DFT results

- tetragonal HfMgZnZr (space group P4mm, no. 99), (110) facet, 8.7 Å thick layer: HSE06 hybrid DFT work function 3.71 eV
- tetragonal HfIn3Pd4 (space group I4/mmm, no. 139), (100) facet, 4.6 Å thick layer: r2SCAN meta-GGA work function 4.50 eV
- monoclinic Al9Nb2Ta (space group C2/m, no. 12), (110) facet, 10.5 Å thick layer: DFT (PBEsol) work function 4.01 eV
- tetragonal As2PdZr (space group P4/nmm, no. 129), (100) facet, 3.9 Å thick layer: r²SCAN+D3(BJ) work function 4.41 eV